crystal  space group  case  theory  remark  atomic volume [A^3/atom]
Mg2SnGeSe6  R3  -  SevenNet-l3i5 (machine-learned potential)  -  24.4
K2LiF3  #15  -  PBEsol+D3(BJ)  -  15.0
CrIrTe  #63  -  rVV10  -  20.8
ScZrRhCu  F-43m  at 6 GPa  PET-OMAD-S (machine-learned potential)  -  16.1
Ti2InC MAX phase  -  -  PBEsol  -  14.7
Na2PbCl6  #164  -  HSE06  doubtful: two programs disagree under PBEsol  34.7
BaSnV2O8  P-3m1  -  HISS+SOC  -  16.1
SrPbTe2  #166  -  r²SCAN  -  36.5